First-principles data

crystal & symmetry & case & theory & result \\
\hline
C14 Laves phase ScTc2 & P63/mmc & Zr substituting for Sc, 1 in 12 & r2SCAN meta-GGA & lattice constant a 5.214 Å; lattice constant c 8.564 Å; mean distance from the doped site to its 16 nearest neighbours 3.092 Å; change in volume per atom 0.141 % \\
PdSi$_2$P$_3$ & Imm2 & - & r2SCAN meta-GGA & lattice constant a 3.546 Å; lattice constant b 11.31 Å; lattice constant c 5.484 Å \\
NbMoRu$_6$ & P4/mmm & tungsten atom occupying a niobium lattice site, 1-in-4 replacement & r2SCAN meta-GGA & lattice constant a 3.845 Å; lattice constant c 7.690 Å; mean distance from the doped site to its 12 nearest neighbours 2.710 Å; change in volume per atom -0.400 % \\
CaH$_2$PbO$_2$Br$_2$ & Cm & sulfur atom occupying an oxygen lattice site (3-fold site), 1-in-8 replacement & r2SCAN meta-GGA & lattice constant a 11.88 Å; lattice constant b 3.949 Å; lattice constant c 7.497 Å; mean distance from the doped site to its nearest neighbour 1.336 Å; change in volume per atom 4.739 % \\
PdRhSe$_3$ & R$\bar{3}$ & scandium atom occupying a rhodium lattice site, 1-in-6 replacement & r2SCAN meta-GGA & lattice constant a 6.420 Å; lattice constant c 16.96 Å; mean distance from the doped site to its 6 nearest neighbours 2.652 Å; change in volume per atom 2.020 % \\
V$_3$S$_4$ & P6$_3$/m & fluorine atom occupying a sulfur lattice site (6-fold site), 1-in-16 replacement & r2SCAN meta-GGA & lattice constant a 9.075 Å; lattice constant c 3.217 Å; mean distance from the doped site to its 6 nearest neighbours 2.528 Å; change in volume per atom -0.808 % \\
La$_2$Zr$_2$O$_5$Te$_2$ & I4/mmm & - & r2SCAN meta-GGA & lattice constant a 4.111 Å; lattice constant c 27.55 Å \\
Fe$_2$GaSi & P4/mmm & - & DFT (PBEsol) & lattice constant a 2.768 Å; lattice constant c 5.666 Å \\